Computed values

triclinic Tl3GeTe3 (P-1, triclinic), no spin by r2SCAN+rVV10 -> computed direct band gap 0.95 eV
monoclinic BaAs2 (Pc, monoclinic) by HSE06 -> computed direct band gap 0.85 eV
cubic barium indium tantalate (Fm-3m, cubic) by HSE06 -> computed direct band gap 5.97 eV, D_calc 7.77 g/cc, energy relative to competing phases -69 meV/atom
Rb2TaAgPo4 (Fddd) by HSE06 -> computed direct band gap 1.84 eV
ilmenite-type MgNaCl3 by HSE06 -> computed direct band gap 6.78 eV
orthorhombic VBiBa2O6 (Cmc2_1, orthorhombic) by HSE06 -> computed direct band gap 4.03 eV
monoclinic LuCa2F7 (C2/c, monoclinic) by r²SCAN -> computed direct band gap 7.81 eV
UNbO4(OH)2 (Cm) by HSE06 -> computed direct band gap 3.52 eV